Computed values

Compound  Symmetry  Case  experiment  Method  Remark  Result
Hf2MnPt9  P4/mmm  spins alternating (110) planes  -  mBEEF  doubtful: it includes the strain energy of another functional's geometry  energy relative to the ferromagnetic start 52.83 meV per Mn atom
wurtzstannite CdCu2GeS4  -  ε_biax = +1% in the (010) plane  unstrained CdCu2GeS4 (orthorhombic, Pmn21): band gap = 2.05 eV  GLLB-SC  -  theoretical smallest direct gap 1.667 eV